Calculated properties

compound; symmetry; case; method; remark; result
Ti2C (dititanium carbide); R-3m; -; PBEsol; doubtful: it relaxed to a cell whose proportions differ from the given one's by over 8%; density of states within about 0.4 eV of the Fermi energy 0.634 states/eV per atom
Tl4InBr5 (thallium indium bromide); I4/m; (110) facet, slab thickness = 7.3 Å; r2SCAN+SOC; doubtful: it includes the strain energy of another functional's geometry; specific surface energy 0.1 J m-2
Lu2Au2Sn intermetallic; P42/mnm; -; PBEsol; -; "density of states within about 0.4 eV of the Fermi energy 0.397 states/eV per atom; Voigt–Reuss–Hill shear modulus 45.99 GPa; VRH Young's modulus 119.6 GPa; elastic tensor component C11 145.2 GPa; elastic tensor component C12 87.60 GPa; elastic tensor component C13 69.18 GPa"
1T-ZrTe2; P-3m1; Re substituting for Zr, 1 in 9; PET-OMat-S (machine-learned potential); doubtful: it includes the strain energy of another functional's geometry; energy of substitution 3.8 eV
Pt7Cu; Fm-3m; Re substituting for Cu, 1 in 4; r²SCAN; -; "a 7.819 angstrom; average distance from the dopant site to its 12 nearest neighbors 2.747 angstrom; relative change in volume per atom 0.534 %"
TmFe4Si2; P42/mnm; (100) surface, 6.9 Å film; MACE-MPA-0 (machine-learned potential); -; specific surface energy 2.1 J m-2
HfPd2P2 (hafnium palladium phosphide); P-3m1; (11-20) facet, slab thickness = 3.9 Å; PBEsol+DMFT; -; "maximum long-time d-shell magnetic moment in the paramagnetic phase 0.026 μ_B; largest equal-time local magnetic moment of any d shell 0.770 μ_B; quasiparticle mass enhancement 1.026"
Ti2Sn2S5Se3; Cm; N substituting for S (site 3 of 4), 1 in 10; r²SCAN; -; calculated highest occupied to lowest unoccupied eigenvalue gap 0.000 eV
HfPtSe3Te; C2/m; sheet, 2 layers; LDA; -; density of states within about 0.2 eV of the Fermi energy 0.253 states/eV per atom
Mn5Si3; P63/mcm; Fe substituting for Mn (15-fold site), 1 in 20; LDA; -; density of states within about 0.4 eV of the Fermi energy 1.174 states/eV per atom
CuGePSe; R3m; bismuth substitutional on selenium (BiSe), 1 out of 13; LDA; doubtful: it includes the strain energy of another functional's geometry; energy of substitution 1.8 eV
NbRh intermetallic; P4/mmm; (101) facet, slab thickness = 11.4 Å; HSE12s+SOC; doubtful: the cells may differ in a second way, such as a distortion that only some of them made, so their differences needn't come from the stated change; E_vac − EF 4.3 eV
HfTaSe3Te; P3m1; I substituting for Te, 1 in 4; rVV10; -; energy of substitution -0.8 eV
beta-MoB2; R-3m; Zr substituting for Mo, 1 in 8; AM05; -; density of states within about 0.4 eV of the Fermi energy 0.276 states/eV per atom
PdIn intermetallic; Pm-3m; rhodium substitutional on indium (RhIn), doped with 12.5% rhodium; PBEsol; -; density of states within about 0.4 eV of the Fermi energy 0.404 states/eV per atom
Lu2Si2O7; C2/m; Li substituting for Si, 1 in 6; r²SCAN; doubtful: the cell isn't fully relaxed; "net μ_spin per cell 3 μ_B; maximum spin magnetic moment on a single atom 0.708 μ_B"
Sc4Pt2AgCu intermetallic; R-3m; neutral scandium-on-platinum antisite (ScPt), 32-atom simulation cell; PBEsol; -; density of states within about 0.4 eV of the Fermi energy 0.830 states/eV per atom
KZnP (potassium zinc phosphide); P63/mmc; (11-20) facet, slab thickness = 4.0 Å; r²SCAN; -; specific surface energy 0.5 J m-2
1T-vanadium(IV) selenide; -; bromine substitutional on selenium (Br_{Se}), 1 out of 18; rVV10; -; "a 3.410 angstrom; unit-cell parameter c 6.212 angstrom; average distance from the dopant site to its 3 nearest neighbors 2.702 angstrom; relative change in volume per atom 0.195 %"
YSiTe3; P-31m; atomically thin sheet, 1L; rVV10; -; IP 5.7 eV
Co2CrS4 (cobalt chromium sulfide); P-42m; -; rVV10; -; net spin moment 0.3 μB per atom
Ba2SrCa intermetallic; F-43m; (110) facet, slab thickness = 13.3 Å; PBEsol; -; E_vac − EF 2.6 eV
Cs2SiH6; Fm-3m; neutral hydrogen self-interstitial (H_{i}), 36-atom simulation cell; r2SCAN+D4; -; "net μ_spin per cell 1 μ_B; maximum spin magnetic moment on a single atom 0.100 μ_B"
Ba2CaAu intermetallic; P4/mmm; zinc substitutional on gold (ZnAu), 1 out of 8; optB88-vdW; -; energy of substitution 1.0 eV
CaZnP; C2/m; (100) surface, 9.6 Å film; HSEsol; -; E_vac − EF 3.2 eV
LaPd4Ag2; I4/mmm; neutral Ag vacancy, 28-atom cell; r2SCAN+SOC; -; density of states within about 0.4 eV of the Fermi energy 0.395 states/eV per atom
Y2Cu6Al; P-3m1; Sc substituting for Y, 1 in 6; r²SCAN; -; density of states within about 0.4 eV of the Fermi energy 0.469 states/eV per atom
Pd8Ga2Ge; Immm; neutral Pd vacancy (next to 2 Ga, 2 Ge and 7 Pd), 33-atom cell, from the pure elements; r²SCAN; -; energy of formation 0.7 eV
Sr4AuN2I; R-3m; neutral Au vacancy, 32-atom cell; HISS; doubtful; calculated highest occupied to lowest unoccupied eigenvalue gap 0.292 eV
HfMoO4 (hafnium molybdenum oxide); Cmmm; -; r2SCAN+rVV10; -; "density of states within about 0.2 eV of the Fermi energy 0.236 states/eV per atom; spin polarization near EF 100 %; maximum spin magnetic moment on a single atom 1.339 μ_B"
Rb2NiSb2 (rubidium nickel antimonide); Cmcm; -; PBEsol; -; enthalpy of formation -0.3 eV atom⁻¹
Ta7Nb5Cr4 intermetallic; P-43m; -; AM05; -; density of states within about 0.4 eV of the Fermi energy 1.249 states/eV per atom